Compound & Space group & Case & Method & Remark & Result \\
\hline
SrAuMnAs$_2$ & I-4m2 & +3.6% shear strain between [001] and [100] & PBEsol & - & mean nearest-neighbour distance 2.703 Å; shortest center-to-vertex distance in the Mn coordination polyhedron 2.556 Å; distance from manganese to the furthest atom in its first coordination sphere 2.607 Å \\
TiNbO4 & Cmmm & +1.12% shear strain between [010] and [001] & PBE & - & mean nearest-neighbour distance 2.005 Å; shortest center-to-vertex distance in the O coordination polyhedron 1.990 Å; distance from oxygen to the furthest atom in its first coordination sphere 2.046 Å \\
HfCrNO & R3m & on the lattice of HfTiNO & PBEsol & - & mean nearest-neighbour distance 2.080 Å; average of the 6 shortest interatomic distances from the Cr site 2.213 Å \\
Ni$_6$Al$_2$BiSb & Pmm2 & on the lattice of Ni6In2BiSb & r2SCAN & - & mean nearest-neighbour distance 2.468 Å; average of the 8 shortest interatomic distances from the Al site 2.690 Å \\
KSbS$_2$ & C2/c & +2.25% shear strain between [001] and [010] & r2SCAN & - & mean nearest-neighbour distance 2.631 Å; shortest center-to-vertex distance in the K coordination polyhedron 3.210 Å; distance from potassium to the furthest atom in its first coordination sphere 3.248 Å \\
ordered Cd$_{0.5}$Zn$_{0.5}$S & R3m & +1.12% shear strain between [11-20] and [1-100] & PBE & - & mean nearest-neighbour distance 2.408 Å; shortest center-to-vertex distance in the Zn coordination polyhedron 2.346 Å; distance from zinc to the furthest atom in its first coordination sphere 2.429 Å \\
rhombohedral BiFeO3 & R3c & +1% uniaxial strain along [11-20], other dimensions held & PBE & not the ground state & mean nearest-neighbour distance 2.061 Å; shortest center-to-vertex distance in the Bi coordination polyhedron 2.350 Å; distance from bismuth to the furthest atom in its first coordination sphere 2.496 Å \\
SrBaHf2O6 & P4/mmm & uniaxial [110] strain of -1.5%, laterally clamped & LDA & - & mean nearest-neighbour distance 2.194 Å; shortest center-to-vertex distance in the Sr coordination polyhedron 2.845 Å; distance from strontium to the furthest atom in its first coordination sphere 2.892 Å \\
hcp Tc & P63/mmc & +2.4% uniaxial strain along [1-100], other dimensions held & PBEsol & - & mean nearest-neighbour distance 2.691 Å; shortest center-to-vertex distance in the Tc coordination polyhedron 2.691 Å; distance from technetium to the furthest atom in its first coordination sphere 2.771 Å \\
Sn$_3$Se$_2$ & P2$_1$/m & on the lattice of Sn3Te2 & PBE & - & mean nearest-neighbour distance 2.830 Å; average of the 5 shortest interatomic distances from the Se site 3.032 Å \\
WMnO4 & Cmmm & in the unit cell of CrMnO4 & PBEsol & - & mean nearest-neighbour distance 1.833 Å; average of the 6 shortest interatomic distances from the W site 1.924 Å \\
CdZnSSe & Pmm2 & +1.6% biaxial strain in the (001) plane, other dimensions held & PBE & - & mean nearest-neighbour distance 2.491 Å; shortest center-to-vertex distance in the S coordination polyhedron 2.428 Å; distance from sulfur to the furthest atom in its first coordination sphere 2.593 Å \\
TiCoSi & Pnma & +3% uniaxial strain along [010], other dimensions held & PBE & - & mean nearest-neighbour distance 2.423 Å; shortest center-to-vertex distance in the Si coordination polyhedron 2.311 Å; distance from silicon to the furthest atom in its first coordination sphere 2.676 Å \\
Fe$_2$Pt$_3$Pd$_3$ & P-4m2 & on the lattice of Fe2Pt3Ni3 & PBE & - & mean nearest-neighbour distance 2.636 Å; average of the 12 shortest interatomic distances from the Pd site 2.647 Å \\
Sc$_3$Al$_2$InN$_6$ & C2/m & +3% biaxial strain in the (001) plane, other dimensions held & PBEsol & - & mean nearest-neighbour distance 2.129 Å; shortest center-to-vertex distance in the N coordination polyhedron 2.031 Å; distance from nitrogen to the furthest atom in its first coordination sphere 2.408 Å \\
RuOs & Cmmm & on the lattice of RuFe & PBE & - & mean nearest-neighbour distance 2.553 Å; average of the 14 shortest interatomic distances from the Os site 2.753 Å \\
In$_3$Al$_2$P$_4$Sb & P1 & on the lattice of In3Al2As4Sb & PBEsol & - & mean nearest-neighbour distance 2.527 Å; average of the 4 shortest interatomic distances from the P site 2.572 Å \\
TaZrC$_2$ & R-3m & on the lattice of HfZrC2 & PBEsol & - & mean nearest-neighbour distance 2.300 Å; average of the 6 shortest interatomic distances from the Ta site 2.279 Å \\
BaPbTi$_2$O$_6$ & Pmm2 & on the lattice of BaPbZr2O6 & PBEsol & - & mean nearest-neighbour distance 2.070 Å; average of the 6 shortest interatomic distances from the Ti site 2.103 Å \\
Co$_2$AsI & - & two-dimensional structure, on the lattice of Fe2AsI & PBEsol & - & mean nearest-neighbour distance 2.323 Å; out-of-plane distance between the outermost atoms 3.151 Å; average of the 8 shortest interatomic distances from the Co site 2.433 Å \\
ThAu & Cmcm & +1.5% biaxial strain in the (001) plane, other dimensions held & r2SCAN & - & mean nearest-neighbour distance 3.039 Å; shortest center-to-vertex distance in the Au coordination polyhedron 2.949 Å; distance from gold to the furthest atom in its first coordination sphere 3.324 Å \\
Pt3Se4S2 & R3 & +2% biaxial strain in the (0001) plane, other dimensions held & PBE+D3(BJ) & - & mean nearest-neighbour distance 2.485 Å; shortest center-to-vertex distance in the Pt coordination polyhedron 2.450 Å; distance from platinum to the furthest atom in its first coordination sphere 2.548 Å \\
ordered W$_{0.5}$Mo$_{0.5}$Ru$_3$ & P-6m2 & +3% biaxial strain in the (0001) plane, other dimensions held & PBEsol & - & mean nearest-neighbour distance 2.695 Å; shortest center-to-vertex distance in the W coordination polyhedron 2.697 Å; distance from tungsten to the furthest atom in its first coordination sphere 2.801 Å \\
CuSnO$_2$ & P4mm & on the lattice of CdSnO2 & PBE+D3(BJ) & - & mean nearest-neighbour distance 2.073 Å; average of the 4 shortest interatomic distances from the Cu site 2.005 Å \\
TaPtSe$_4$ & P2/m & on the lattice of TaPtS4 & r2SCAN+D3(BJ) & - & mean nearest-neighbour distance 2.521 Å; average of the 3 shortest interatomic distances from the Se site 2.535 Å \\
MgZnGa$_4$O$_8$ & F-43m & +2.4% biaxial strain in the (110) plane, other dimensions held & PBE & - & mean nearest-neighbour distance 2.036 Å; shortest center-to-vertex distance in the Mg coordination polyhedron 2.025 Å; distance from magnesium to the furthest atom in its first coordination sphere 2.045 Å \\
ZrNbCN & R3m & +3% uniaxial strain along [11-20], other dimensions held & PBEsol & - & mean nearest-neighbour distance 2.236 Å; shortest center-to-vertex distance in the Nb coordination polyhedron 2.210 Å; distance from niobium to the furthest atom in its first coordination sphere 2.294 Å \\
Ba$_3$ZrRu$_2$O$_9$ & P6$_3$/mmc & -3.6% biaxial strain in the (0001) plane, other dimensions held & PBEsol & - & mean nearest-neighbour distance 2.120 Å; shortest center-to-vertex distance in the O coordination polyhedron 1.936 Å; distance from oxygen to the furthest atom in its first coordination sphere 2.032 Å \\
In$_2$PbGeI$_2$ & - & two-dimensional structure & PBE & - & mean nearest-neighbour distance 3.040 Å; out-of-plane distance between the outermost atoms 9.414 Å; lattice parameter a 4.291 Å; average of the 6 shortest interatomic distances from the In site 3.177 Å \\
Ti$_5$NbC$_3$N$_3$ & P3m1 & -3% uniaxial strain along [1-100], other dimensions held & PBE & - & mean nearest-neighbour distance 2.107 Å; shortest center-to-vertex distance in the Ti coordination polyhedron 2.089 Å; distance from titanium to the furthest atom in its first coordination sphere 2.158 Å \\
PtTe$_2$ & P-3m1 & on the lattice of VTe2 & PBE+D3(BJ) & - & mean nearest-neighbour distance 2.675 Å; average of the 6 shortest interatomic distances from the Pt site 2.675 Å \\
HfTi$_2$SiO$_8$ & C2/m & +2% biaxial strain in the (001) plane, other dimensions held & PBE & - & mean nearest-neighbour distance 1.907 Å; shortest center-to-vertex distance in the Si coordination polyhedron 1.812 Å; distance from silicon to the furthest atom in its first coordination sphere 1.958 Å \\